DFT results

| compound | symmetry | functional | absorptive part of the interband relative permittivity at 0.5 eV | absorptive part of the interband relative permittivity at 0.75 eV | absorptive part of the interband relative permittivity at 1 eV | absorptive part of the interband relative permittivity at 1.25 eV | absorptive part of the interband relative permittivity at 1.5 eV | absorptive part of the interband relative permittivity at 2 eV |
|---|---|---|---|---|---|---|---|---|
| Sr3Zn9Ga2 | Immm | r²SCAN | 74 | 78 | 49 | 34 | 31 | 22 |
| Pd2PrSi2 | I4/mmm | r²SCAN | 38 | 39 | 26 | 18 | 13 | 8.5 |
| monoclinic Au$_{7}$Sn | C2/m | r²SCAN | 100 | 56 | 31 | 24 | 19 | 10 |
| cubic Ti$_{7}$Al | Fm$\bar{3}$m | r²SCAN | 91 | 50 | 32 | 31 | 25 | 19 |